Calculated properties

Task: estimate the transition-state theory on optB88-vdW//r2SCAN+rVV10 (no better than guessing on published processes) result for the initial uptake of tricarbonyl(1,3-cyclohexadiene)ruthenium after the inhibitor butylphosphonic acid (100 Pa; a layer with a one-molecule gap in each cell wherever it stays) on bare Ru(0001) versus amorphous SiO2 with 4.1 OH per nm² (precursor at 10 Pa) (remark: r2SCAN+rVV10 missed its lab check on sticking probabilities; first steps on ideal surfaces, not a film's selectivity; one patch of a glass that a learned potential made; the slab has a lower form; this approach missed its lab check on selectivity; uptake on Ru(0001) is rough).
Answer: base-10 logarithm of the uptake rate on Ru(0001) relative to SiO₂ at 150 °C -21.4 and base-10 logarithm of the uptake rate on Ru(0001) relative to SiO₂ at 250 °C -18.1